Computed values

r²SCAN run on MnSe2O6 (P21/c), substitutional antimony on the selenium site, 25% Sb finished: largest atomic spin magnetic moment = 2.784 μB
GGA-PBEsol run on Sc2GaN3 (I4/mmm) finished: volume per atom = 11 A^3/atom
DFT-LDA run on B3 BeS finished: volume per atom = 14 A^3/atom
BLYP run on CaZrNP (R3m), (11-20) slab, 7.1 Å film finished: E_vac − E_CBM = 2.3 eV
GGA-PBEsol run on Bi2O2IBr (Pmn21) finished: volume per atom = 23 A^3/atom
RPBE run on GaScAl2O6 (R3) (remark: doubtful: it includes the strain energy of another functional's geometry) finished: E_f = -2.5 eV per atom
GGA-PBEsol run on IrPtSi2 (Pmn21), (100) slab, 5.3 Å film finished: electronic density of states near the Fermi level (within about 0.4 eV) = 0.431 states/eV per atom
MACE-MPA-0 (machine-learned potential) run on ScTaB4 (Pmmm), neutral scandium vacancy, under -1.5% of biaxial strain in the (001) plane ({10-10} on the underlying hexagonal axes), 24-atom cell, from the pure elements finished: E_f = 4.2 eV
GGA-PBEsol run on K (Im-3m), (110) surface, 7.5 Å film (remark: doubtful: it includes the strain energy of another functional's geometry) finished: specific surface energy = 0.1 J m⁻² [observed: K (bcc, Im-3m): mean surface energy 0.149 J/m²]
GGA-PBE run on TiVO4 (Cmmm), (010) slab, 9.9 Å film finished: specific surface energy = 0.4 J m⁻²
SCAN run on trirutile-type MgTa2O6, (001) slab, 18.4 Å film finished: E_vac − E_CBM = 4.8 eV
PW91 run on wurtzite AlN (P63mc), (10-10) surface, 5.4 Å film finished: VBM depth below vacuum = 5.7 eV [observed: AlN (P63mc): ionisation energy 9.5 eV (air-exposed epitaxial film, unchanged after sputter and anneal, synchrotron ARUPS)]
r²SCAN run on LiNbO2 (P63/mmc), substitutional nitrogen on the oxygen site, 1 in 16 finished: calculated largest spacing between adjacent energy levels near the Fermi level = 1.401 eV, calculated HOMO-LUMO gap = 0.000 eV
GGA-PBEsol run on ordered Sn0.5Ge0.5O2 (Cmmm), neutral lithium interstitial defect, 24-atom cell, from the pure elements finished: E_f = -0.5 eV
GGA-PBEsol run on HfSnSi2O8 (I-4m2) finished: calculated largest spacing between adjacent energy levels near the Fermi level = 2.871 eV, calculated HOMO-LUMO gap = 2.871 eV
r²SCAN run on GaAlAsSb (R3m), neutral aluminum vacancy, under +0.8% of biaxial strain in the (0001) plane (on the ordered crystal's own axes), 28-atom cell, from the pure elements (remark: doubtful) finished: E_f = 3.5 eV